First-principles data

formula & space group & theory & result \\
\hline
tetragonal Ca-Au-Ga compound Ca$_{5}$AuGa$_{2}$ & I4/mcm & DFT (r2SCAN) & ρλ figure of merit along the worst transport axis 29.6 ×10⁻¹⁶ Ω m² \\
TaWSe4 & P-6m2 & r2SCAN+rVV10 & ρλ figure of merit along the worst transport axis 373 ×10⁻¹⁶ Ω m²; current spin polarisation P -7 % \\
tetragonal cesium cadmium fluoride Cs$_{2}$CdF$_{5}$ & P4/mmm & DFT (r2SCAN) & ρλ figure of merit along the worst transport axis 184 ×10⁻¹⁶ Ω m²; current spin polarisation P -100 % \\
tetragonal calcium nickel zinc silicide CaNiZnSi$_{2}$ & I-4m2 & DFT (r2SCAN) & ρλ figure of merit along the worst transport axis 14.8 ×10⁻¹⁶ Ω m² \\
orthorhombic Sr-Ag-Ga compound SrAgGa$_{2}$ & Cmcm & DFT (r2SCAN) & ρλ figure of merit along the worst transport axis 22.0 ×10⁻¹⁶ Ω m² \\
monoclinic Pd-Au-Zn compound Pd$_{2}$Au$_{3}$Zn$_{4}$ & C2/m & DFT (r2SCAN) & ρλ figure of merit along the worst transport axis 14.7 ×10⁻¹⁶ Ω m² \\
tetragonal Fe-Rh-Al compound FeRh$_{4}$Al$_{3}$ & P4/mmm & DFT (r2SCAN) & ρλ figure of merit along the worst transport axis 47.9 ×10⁻¹⁶ Ω m² \\
tetragonal V$_{5}$SiC$_{2}$ & I4/mcm & DFT (r2SCAN) & ρλ figure of merit along the worst transport axis 17.4 ×10⁻¹⁶ Ω m² \\
tetragonal Ba-In-Ga-Bi compound Ba$_{2}$In$_{4}$Ga$_{3}$Bi & P-4m2 & DFT (r2SCAN) & ρλ figure of merit along the worst transport axis 144 ×10⁻¹⁶ Ω m² \\
orthorhombic strontium indium germanide Sr$_{3}$In$_{9}$Ge$_{2}$ & Immm & DFT (r2SCAN) & ρλ figure of merit along the worst transport axis 31.0 ×10⁻¹⁶ Ω m² \\
VWPt4 & P4/mmm & DFT (r2SCAN) & ρλ figure of merit along the worst transport axis 29.9 ×10⁻¹⁶ Ω m² \\
SrAgZn11 & C2/m & DFT (r2SCAN) & ρλ figure of merit along the worst transport axis 14.9 ×10⁻¹⁶ Ω m² \\